First-principles data

Ti-W-Mn compound TiWMn in Cmcm, #63 by r2SCAN meta-GGA → ΔEf -0.04 eV atom⁻¹
La-Ti-Bi compound LaTiBi3 in Pbcm, #57 by r2SCAN+rVV10 → ΔEf -0.66 eV atom⁻¹
Sr-Au-Zn compound SrAu3Zn in I4mm, #107 by r2SCAN meta-GGA → ΔEf -0.55 eV atom⁻¹
potassium sodium indium iodide (K2NaInI4) in P2/m, #10 by r2SCAN+rVV10 → ΔEf -1.31 eV atom⁻¹
La-Ir-Al compound LaIr2Al5 in Immm, #71 by r2SCAN meta-GGA → ΔEf -0.86 eV atom⁻¹
indium(III) telluride in C2/m, #12 by r2SCAN+rVV10 → ΔEf -0.37 eV atom⁻¹; vs observed: In2Te3 (cubic, F-43m): formation enthalpy = -191.6 kJ/mol (298 K)
C11H12ClNO3 in P-1, #2 by r2SCAN+rVV10 → ΔEf -0.17 eV atom⁻¹
calcium lanthanum palladium phosphide (CaLaPd2P2) in P-3m1, #164 by r2SCAN meta-GGA → ΔEf -1.30 eV atom⁻¹
Sc4C2F in R-3m, #166 by r2SCAN meta-GGA → ΔEf -1.30 eV atom⁻¹
V-Co compound VCo5 in Cmmm, #65 by r2SCAN meta-GGA → ΔEf 0.00 eV atom⁻¹
barium calcium silver antimonide (BaCaAg2Sb2) in P-3m1, #164 by r2SCAN+rVV10 → ΔEf -0.86 eV atom⁻¹
calcium nickel silicide (Ca3NiSi2) in Pnma, #62 by r2SCAN meta-GGA → ΔEf -0.48 eV atom⁻¹
Ta-Rh-Pd compound TaRh2Pd in P4/mmm, #123 by r2SCAN meta-GGA → ΔEf -0.56 eV atom⁻¹
sodium barium iron oxide (NaBa3FeO6) in R-3c, #167 by r2SCAN+U → ΔEf -2.33 eV atom⁻¹
La-Cu-Zn compound La11Cu4Zn9 in Cmmm, #65 by r2SCAN meta-GGA → ΔEf -0.27 eV atom⁻¹
MnIrGe2 in P21 by r2SCAN meta-GGA → ΔEf -0.14 eV atom⁻¹
Rb4Ag2SbP in Amm2, #38 by r2SCAN+rVV10 → ΔEf -0.43 eV atom⁻¹
Rb2Au2P2S6 in C2/m, #12 by r2SCAN+rVV10 → ΔEf -0.71 eV atom⁻¹
calcium magnesium rhodium boride (Ca2MgRh5B2) in P4/mbm, #127 by r2SCAN meta-GGA → ΔEf -0.59 eV atom⁻¹
FePt3Al in C2/c by r2SCAN meta-GGA → ΔEf -0.63 eV atom⁻¹
copper gallium silicide (Cu15Ga4Si) in P4/mmm, #123 by r2SCAN meta-GGA → ΔEf -0.09 eV atom⁻¹
Ca6AgAl2 in Immm by r2SCAN meta-GGA → ΔEf -0.14 eV atom⁻¹
Na4Be2SnSi6O18·2H2O in C2/c by r2SCAN meta-GGA → ΔEf -2.49 eV atom⁻¹
Sr6AsN2Cl3 in C2/m, #12 by r2SCAN+rVV10 → ΔEf -1.79 eV atom⁻¹